Formula & Space group & System & Theory & Remark & Result \\
\hline
wurtzite AlN with B on 16.7% of the cation sites, with the dopants filling whole columns along c & - & stress-free, Al40B8N48 cell & HSE06 & not checked against measurements & a lattice parameter 3.021 Å; c-axis lattice parameter 4.811 Å \\
adsorbed CH$_3$F on Si(111):H with every surface Si site bearing one H & - & intact molecule, surface coverage 0.87 nm^-2 & r2SCAN+rVV10 & - & shortest nonbonded F···H distance between adsorbate F and surface H 2.67 Å; largest C-F bond length change upon adsorption 0.005 Å; largest C-H bond length change upon adsorption -0.001 Å \\
borophosphosilicate glass with three B and two P to 14 Si (modelled as Si28B6P4O75) & - & reaction B-O + H2 → B-H + H-O of one molecule with one B-O bond, at one 1.35 Å bond picked for a low transition state, with the attacked B bonded to 3 O, and the leaving O to 1 B and 1 Si at an angle of 134° to the bond & PBE0-D3(BJ) on r2SCAN+rVV10 geometries & the same calculation in r2SCAN+rVV10 missed its lab check on reaction energies; the glass is a bond-switching model; the attacked bond doesn't fully break & reaction energy relative to the gas-phase molecule and the pristine glass (negative = exothermic) 0.48 eV \\
wurtzite GaN & P6$_3$mc, no. 186 & gallium-site copper, charge +1, spin 3/2, about C3v symmetry, nucleus: N with 1 Cu at 1.96 Å and 3 Ga at 1.97 to 1.98 Å, 1.96 Å from the atom with the most spin, mean of 3 alike & HSE06 & - & p-orbital spin population in the atom's PAW sphere 0.307 electrons \\